Calculated properties

We ran HSE06 on AgGaTe2 in I-42d and found that its calculated band gap is 1.2 eV. When it is measured, the band gap is 1.32 eV (chalcopyrite, 298 K, direct).